Formula; Symmetry; System; Method; Remark; Result
(112̄0) YNi₂In surface; No. 166; 8.8 Å thick film; r2SCAN meta-GGA; -; "mean nearest-neighbour distance 2.603 Å; geometric slab thickness excluding atomic radii 6.897 Å; minimum interatomic distance 2.541 Å"
La₉In₃N₂; No. 164; Sn substituting for In (Sn_In) (site 2 of 2), 1 of 6 replaced; HSE06 hybrid DFT; doubtful: it includes the strain energy of another functional's geometry; substitution energy -0.54 eV
CdSnSe₂; No. 2; -; r2SCAN meta-GGA; -; "a 4.143 Å; lattice constant b 7.177 Å; length of lattice vector c 10.92 Å"
CoPSe; Pbca; -; r2SCAN+rVV10; doubtful: it includes the strain energy of another functional's geometry; formation energy -0.52 eV atom⁻¹